First-principles data

Within PBEsol on r2SCAN geometries, Al in solid solution in NbSi2 (P6222, no. 180) (chemical-potential range limited by precipitation of the pure elements or by vacancies forming spontaneously, without other compounds as competing phases) (remark: not checked against measurements) is found to have an equilibrium activation energy for diffusion by the interstitial mechanism, relative to its most stable site (Nb-rich limit) of 4.78 eV and an equilibrium activation energy for diffusion by the interstitial mechanism, relative to its most stable site (Si-rich limit) of 3.79 eV.
Cr in solid solution in RhSi (Pnma, no. 62) (chemical-potential range limited by precipitation of the pure elements or by vacancies forming spontaneously, without other compounds as competing phases) was studied in RPBE on r2SCAN geometries (remark: not checked against measurements), where its equilibrium activation energy for diffusion by the interstitial mechanism, relative to its most stable site (Rh-rich limit) equals 2.74 eV and its equilibrium activation energy for diffusion by the interstitial mechanism, relative to its most stable site (Si-rich limit) equals 3.98 eV.
Within optB86b-vdW on r2SCAN geometries, Ta in solid solution in Ni2Si (Pnma, no. 62) (chemical-potential range limited by precipitation of the pure elements or by vacancies forming spontaneously, without other compounds as competing phases) (remark: not checked against measurements; the whole cell distorts, so it may depend on the cell's size; this route is in doubt) is found to have an equilibrium activation energy for diffusion by the interstitial mechanism, relative to its most stable site (Ni-rich limit) of 5.28 eV and an equilibrium activation energy for diffusion by the interstitial mechanism, relative to its most stable site (Si-rich limit) of 4.93 eV.
Within r²SCAN, Au in solid solution in Si2Zr (Cmcm, no. 63) (chemical-potential range limited by precipitation of the pure elements or by vacancies forming spontaneously, without other compounds as competing phases) (remark: not checked against measurements) is found to have an equilibrium activation energy for diffusion by the interstitial mechanism, relative to its most stable site (Zr-rich limit) of 4.56 eV and an equilibrium activation energy for diffusion by the interstitial mechanism, relative to its most stable site (Si-rich limit) of 3.77 eV.
Within PBEsol on r2SCAN geometries, dissolved Rh in V2N (P-31m) (rich limits set by the pure elements or spontaneous vacancies, ignoring other compounds) (remark: not checked against measurements) is found to have an equilibrium activation energy for diffusion by the interstitial mechanism, relative to its most stable site (V-rich limit) of 4.24 eV and an equilibrium activation energy for diffusion by the interstitial mechanism, relative to its most stable site (N-rich limit) of 5.92 eV.
Dissolved Re in IrO2 (P42/mnm) (rich limits set by the pure elements or spontaneous vacancies, ignoring other compounds) was studied in optB86b-vdW on r2SCAN geometries (remark: not checked against measurements), where its equilibrium activation energy for diffusion by the interstitial mechanism, relative to its most stable site (Ir-rich limit) equals 6.70 eV and its equilibrium activation energy for diffusion by the interstitial mechanism, relative to its most stable site (O-rich limit) equals 9.53 eV.
Na in solid solution in NNb (P-6m2, no. 187) (chemical-potential range limited by precipitation of the pure elements or by vacancies forming spontaneously, without other compounds as competing phases) was studied in r²SCAN (remark: not checked against measurements; a structure wasn't relaxed in its final electronic state), where its equilibrium activation energy for diffusion by the interstitial mechanism, relative to its most stable site (Nb-rich limit) equals 8.33 eV and its equilibrium activation energy for diffusion by the interstitial mechanism, relative to its most stable site (N-rich limit) equals 10.98 eV.
W in solid solution in N5Ta4 (I4/m, no. 87) (chemical-potential range limited by precipitation of the pure elements or by vacancies forming spontaneously, without other compounds as competing phases) was studied in r²SCAN (remark: not checked against measurements), where its equilibrium activation energy for diffusion by the interstitial mechanism, relative to its most stable site (Ta-rich limit) equals 5.45 eV and its equilibrium activation energy for diffusion by the interstitial mechanism, relative to its most stable site (N-rich limit) equals 7.41 eV.
Within r²SCAN, Ga in solid solution in Mo3Si (Pm-3n, no. 223) (chemical-potential range limited by precipitation of the pure elements or by vacancies forming spontaneously, without other compounds as competing phases) (remark: not checked against measurements) is found to have an equilibrium activation energy for diffusion by the interstitial mechanism, relative to its most stable site (Mo-rich limit) of 8.26 eV and an equilibrium activation energy for diffusion by the interstitial mechanism, relative to its most stable site (Si-rich limit) of 6.94 eV.
Dissolved Sb in TiN (Fm-3m) (rich limits set by the pure elements or spontaneous vacancies, ignoring other compounds) was studied in r²SCAN (remark: not checked against measurements), where its equilibrium activation energy for diffusion by the interstitial mechanism, relative to its most stable site (Ti-rich limit) equals 9.80 eV and its equilibrium activation energy for diffusion by the interstitial mechanism, relative to its most stable site (N-rich limit) equals 12.02 eV.
Nb in solid solution in Si2Ta (P6222, no. 180) (chemical-potential range limited by precipitation of the pure elements or by vacancies forming spontaneously, without other compounds as competing phases) was studied in optB86b-vdW on r2SCAN geometries (remark: not checked against measurements), where its equilibrium activation energy for diffusion by the interstitial mechanism, relative to its most stable site (Ta-rich limit) equals 6.38 eV and its equilibrium activation energy for diffusion by the interstitial mechanism, relative to its most stable site (Si-rich limit) equals 7.74 eV.
Within RPBE on r2SCAN geometries, Mn in solid solution in CW2 (P-31m, no. 162) (chemical-potential range limited by precipitation of the pure elements or by vacancies forming spontaneously, without other compounds as competing phases) (remark: not checked against measurements; this route is in doubt) is found to have an equilibrium activation energy for diffusion by the interstitial mechanism, relative to its most stable site (W-rich limit) of 4.88 eV and an equilibrium activation energy for diffusion by the interstitial mechanism, relative to its most stable site (C-rich limit) of 4.93 eV.
Mn in solid solution in NiSi2 (Fm-3m, no. 225) (chemical-potential range limited by precipitation of the pure elements or by vacancies forming spontaneously, without other compounds as competing phases) was studied in r²SCAN (remark: not checked against measurements), where its equilibrium activation energy for diffusion by the interstitial mechanism, relative to its most stable site (Ni-rich limit) equals 5.07 eV and its equilibrium activation energy for diffusion by the interstitial mechanism, relative to its most stable site (Si-rich limit) equals 5.40 eV.